Simulation summary

In-Ga-O in the amorphous phase (In:Ga at. ratio 2:1), O atom (bonded to 2 In and 1 Ga; 2.75 Å from the defect) at interstitial H (charge -1; as H on metal; nearest metals Ga at 1.7 Å, In at 1.9 Å, Ga at 3.0 Å, In at 3.2 Å and In at 3.4 Å) by LAK on r²SCAN geometries (remark: such values missed their lab check; a learned potential made the glass; the structure isn't a minimum in HSE06; usually not the lowest form at this charge) → quadrupole coupling C_Q of ¹⁷O 5.22 MHz
In-Ga-O in the amorphous phase (In:Ga at. ratio 1:5), O atom (bonded to 3 Ga; 2.84 Å from the defect) at an O vacancy holding two H (charge +2; as one H on metal and a hydroxyl; the missing O was bonded to 3 Ga; nearest metals Ga at 1.8 Å, Ga at 2.1 Å, Ga at 2.1 Å, Ga at 3.1 Å and Ga at 3.6 Å) by HSE06 on r²SCAN geometries (remark: such values missed their lab check; a learned potential made the glass; the sign means little, as η is near 1) → quadrupole coupling C_Q of ¹⁷O -4.02 MHz
amorphous In-Zn oxide (In:Zn = 2:1), O atom (of a hydroxyl; neighbours Zn at 1.90 Å (which has 4 O), Zn at 2.18 Å (5 O), Zn at 2.30 Å (5 O); H at 0.972 Å; 0.97 Å from the defect) at interstitial H (charge -1; as a hydroxyl; nearest metals Zn at 2.4 Å, Zn at 2.7 Å, Zn at 2.7 Å, In at 2.8 Å and In at 2.9 Å) by LAK on r²SCAN geometries (remark: such values missed their lab check; a learned potential made the glass; it may ionize in a larger cell; metals trap two of the electrons, and in HSE06 such forms are almost never as stable as charge +1; includes a lasting rearrangement of the glass) → quadrupole coupling C_Q of ¹⁷O -7.06 MHz, field-gradient asymmetry η 0.40
In-Ga-O in the amorphous phase (In:Ga at. ratio 1:2), O atom (bonded to 4 In at 2.10 to 2.50 Å), quenched sample no. 6, free of defects by DFT (r2SCAN) (remark: such values missed their lab check; a learned potential made the glass) → quadrupole coupling C_Q of ¹⁷O 3.10 MHz, field-gradient asymmetry η 0.64
amorphous In-Ga-Zn oxide (In:Ga:Zn = 2:3:1), O atom (bonded to 1 In and 2 Ga at 1.93 to 2.17 Å), defect-free, quenched sample 4 by HSE06 on r²SCAN geometries (remark: such values missed their lab check; a learned potential made the glass) → quadrupole coupling C_Q of ¹⁷O 2.12 MHz
amorphous In-Ga oxide (In:Ga = 1:1), O atom (bonded to 3 In and 1 Ga at 2.09 to 2.51 Å), defect-free, quenched sample 8 by HSE06 on r²SCAN geometries (remark: such values missed their lab check; a learned potential made the glass) → quadrupole coupling C_Q of ¹⁷O -3.83 MHz